{"compound": "Bi3InMo2O12", "space_group": "C2/c", "method": "r²SCAN with HSE06 band edges", "p-type limit of EF − EV [eV]": 1.41}
{"compound": "beta-V2O5", "method": "r²SCAN+rVV10 with HSE06 band edges", "p-type limit of EF − EV [eV]": 1.83, "n-type doping limit below the CBM [eV]": -0.31}